Computed values

formula	symmetry	system	theory	remark	result
tetragonal Cs$_2$SrCdBi$_2$	#115	-	HSE12	-	incompressibility 16 GPa
monoclinic Ca$_2$N$_2$H	#15	-	PET-OMat-S (machine-learned potential)	-	incompressibility 53 GPa
tetragonal Ti$_2$FeIr$_2$PdAl$_2$	#115	-	RPA@PBEsol	doubtful: it includes the strain energy of another functional's geometry	formation energy from the elements -0.8 eV atom⁻¹
tetragonal GaAl$_2$N$_3$	#119	at 1.5 GPa	DFT-r2SCAN	without LO-TO splitting	highest Γ-point phonon frequency 797 cm⁻¹
orthorhombic PbCdSn$_2$Se$_4$	#47	+1.12% shear strain between [100] and [010]	DFT-PBEsol	-	strain energy 0.120 meV/atom; σ$_{shear}$ 0.138 GPa
PbSi4C4Sn	P3m1	-	DFT-PBEsol	-	frequency of the lowest Γ-point optical mode (negative values denote imaginary frequencies) 22.54 cm⁻¹
hexagonal AgCuGa$_2$O$_4$	#187	-2.4% biaxial strain in the (0001) plane	PET-OMat-S (machine-learned potential)	-	frequency of the lowest Γ-point optical mode (negative values denote imaginary frequencies) 43.16 cm⁻¹
triclinic CaBr$_2$Cl$_2$	#2	-	r²SCAN+D4	-	one-third of the trace of the high-frequency dielectric tensor 3.637; directionally averaged long-wavelength refractive index 1.907